{"formula": "Ti₂Nb₂WRu₃", "sg": "I4mm, No. 107", "xc": "r²SCAN+rVV10", "remark": "doubtful: it includes the strain energy of another functional's geometry", "energy measured from that of the P4mm ordering with an unlike-pair fraction of 17% [meV atom⁻¹]": -19.62}